TaRhCoZn (100) surface (I-4m2), 4.0 Å thick layer | DFT (PBEsol) | density of states within about 0.2 eV of the Fermi energy 0.813 states/eV per atom
MoO2Cl2 (Pmc21), sheet, 1 layer | mTASK | calculated bandgap energy 3.08 eV
InGa2Al2Sb5 (010) surface (Cm), 8.8 Å thick layer | r2SCAN meta-GGA | electron affinity 3.93 eV
La2AsSe (I41/amd), Sn_As defect, 1/8 substitution | r2SCAN+SOC (remark: doubtful: it includes the strain energy of another functional's geometry) | energy of substitution 2.05 eV
Ca2Ir3PdGe4 (P-4m2), neutral Ir vacancy (4-fold site), 30-atom cell, from the pure elements | SevenNet-l3i5 (machine-learned potential) | formation energy 0.86 eV
YScAuAg (F-43m) | HSE06 hybrid DFT | density of states within about 0.4 eV of the Fermi energy 0.561 states/eV per atom
YGaSe2 (R3m) | r2SCAN meta-GGA | ρ 4.988 g/cc | nearest-neighbor distance averaged over all atoms 2.940 Å | Ga–neighbour distance averaged over the 6 closest atoms 3.084 Å
VMo (Pm-3m) | LDA (VWN) | density of states within about 0.4 eV of the Fermi energy 0.870 states/eV per atom
YPdGa2Al4 (P4/mmm), neutral Al_Y defect, 32-site supercell, all Δμ = 0 relative to the elemental phases | r2SCAN meta-GGA | formation energy 4.04 eV
CoPt3Ni2 (100) surface (C2/m), 6.5 Å thick layer | DFT (PBEsol) | density of states within about 0.2 eV of the Fermi energy 1.456 states/eV per atom | degree of spin polarisation around EF -64.04 % | maximum site-projected spin moment 2.049 Bohr magnetons
NbNi2 (I4/mmm), neutral Ni_Nb defect, 27-site supercell | r2SCAN meta-GGA | density of states within about 0.4 eV of the Fermi energy 0.686 states/eV per atom
In7GaP5As3 (P3m1), neutral P vacancy (site 3 of 5), 48-atom cell, from the pure elements | MACE-MPA-0 (machine-learned potential) | formation energy 1.95 eV